DFT results

DFT (r2SCAN) run on MnFeSi (Cm) finished: highest spin magnetic moment among all atomic sites = 2.470 μB